[r2SCAN+rVV10] cubic Bi12Ru4Sr (Im-3, No. 204): Sr 4d contribution to N(E_F) in states per eV per Sr atom = 0.17, Ru 4d contribution to N(E_F) in states per eV per Ru atom = 1.15, Bi 6s contribution to N(E_F) in states per eV per Bi atom = 0.017, Bi 6p contribution to N(E_F) in states per eV per Bi atom = 0.63
[r2SCAN+rVV10] tetragonal AlAs4Sn2Zn (I-42m, No. 121): Zn 3d contribution to N(E_F) in states per eV per Zn atom = 0.006, Al 3p contribution to N(E_F) in states per eV per Al atom = 0.13, Sn 5s contribution to N(E_F) in states per eV per Sn atom = 0.26, Sn 5p contribution to N(E_F) in states per eV per Sn atom = 0.22, As 4s contribution to N(E_F) in states per eV per As atom = 0.058, As 4p contribution to N(E_F) in states per eV per As atom = 0.23
[DFT-r2SCAN] orthorhombic In5LaRh2 (Immm, No. 71): La 5d contribution to N(E_F) in states per eV per La atom = 0.50, La 4f contribution to N(E_F) in states per eV per La atom = 0.11, Rh 4d contribution to N(E_F) in states per eV per Rh atom = 0.52, In 5s contribution to N(E_F) in states per eV per In atom = 0.038, In 5p contribution to N(E_F) in states per eV per In atom = 0.32
[DFT-r2SCAN] orthorhombic Co3Hf2Si4 (Cmce, No. 64): Hf 5d contribution to N(E_F) in states per eV per Hf atom = 0.57, Co 3d contribution to N(E_F) in states per eV per Co atom = 0.65, Si 3p contribution to N(E_F) in states per eV per Si atom = 0.16
[DFT-r2SCAN] orthorhombic IrMoRh2 (Cmcm, No. 63): Mo 4d contribution to N(E_F) in states per eV per Mo atom = 0.68, Rh 4d contribution to N(E_F) in states per eV per Rh atom = 0.72, Ir 5d contribution to N(E_F) in states per eV per Ir atom = 0.66
[DFT-r2SCAN] hexagonal As3Sc10Sn3 (P-62m, No. 189): Sc 3d contribution to N(E_F) in states per eV per Sc atom = 0.91, Sn 5s contribution to N(E_F) in states per eV per Sn atom = 0.004, Sn 5p contribution to N(E_F) in states per eV per Sn atom = 0.071, As 4s contribution to N(E_F) in states per eV per As atom = 0.004, As 4p contribution to N(E_F) in states per eV per As atom = 0.042
[DFT-r2SCAN] tetragonal LaSc2Zr (P4/mmm, No. 123): La 5d contribution to N(E_F) in states per eV per La atom = 1.45, La 4f contribution to N(E_F) in states per eV per La atom = 0.17, Sc 3d contribution to N(E_F) in states per eV per Sc atom = 1.08, Zr 4d contribution to N(E_F) in states per eV per Zr atom = 1.36
[DFT-r2SCAN] cubic AlCuNiRh (F-43m, No. 216): Ni 3d contribution to N(E_F) in states per eV per Ni atom = 0.49, Rh 4d contribution to N(E_F) in states per eV per Rh atom = 0.45, Cu 3d contribution to N(E_F) in states per eV per Cu atom = 0.15, Al 3p contribution to N(E_F) in states per eV per Al atom = 0.12